DFT results

| Crystal | Space group | Method | States at the Fermi level [per eV per atom] |
|---|---|---|---|
| Ba2Mg6Al | C2/m | DFT (r2SCAN) | 0.58 |
| Ta4CoGe | P4/mcc | DFT (r2SCAN) | 0.59 |
| CrPt3Cu2 | Cmmm | DFT (r2SCAN) | 0.65 |
| YTi3Bi4 | Fmmm | DFT (r2SCAN) | 0.37 |
| Y5Pd2Al4 | Pbam | DFT (r2SCAN) | 0.57 |
| TiV4 | P42/mnm | DFT (r2SCAN) | 1.05 |
| ScAuGa2 | Cmcm | DFT (r2SCAN) | 0.40 |
| Fr8AmO6 | R-3 | r2SCAN+rVV10 | 0.092 |
| CoNi2IrAl4 | R-3m | DFT (r2SCAN) | 0.36 |
| Y3SiO | Pnma | DFT (r2SCAN) | 0.29 |
| Y6ZnSb2 | P-62m | r2SCAN+rVV10 | 0.38 |
| Ti3B2 | P4/mbm | DFT (r2SCAN) | 0.52 |